Simulation summary

Ni5SiAs (space group P4/mmm) was studied in hybrid DFT (HSE06) (remark: without LO-TO splitting), where its highest phonon wavenumber at q = 0 (without LO–TO splitting) equals 326 cm⁻¹. Ta3W6NbNi2 (space group Immm, No. 71) was studied in hybrid DFT (HSE06) (remark: without LO-TO splitting), where its highest phonon wavenumber at q = 0 (without LO–TO splitting) equals 254 cm⁻¹. α-KrF2 (space group I4/mmm) (at 4 GPa) was studied in r2SCAN+D3(BJ) (remark: without LO-TO splitting), where its highest phonon wavenumber at q = 0 (without LO–TO splitting) equals 500 cm⁻¹. Bi3SbO2Se4 (space group Cm, No. 8) was studied in DFT (r2SCAN) (remark: without LO-TO splitting), where its highest phonon wavenumber at q = 0 (without LO–TO splitting) equals 543 cm⁻¹.